First-principles data

| compound | space group | system | method | result |
|---|---|---|---|---|
| CaWO4 | I41/a | Ca migration by the vacancy mechanism, charge: 2, path: the easiest | r²SCAN on a learned potential's paths | migration barrier 2.00 eV |
| Ta6C3N | R3 | (10-10) surface, outermost layer Ta6C3N, subsurface Ta6C3N | r²SCAN | work function 4.0 eV |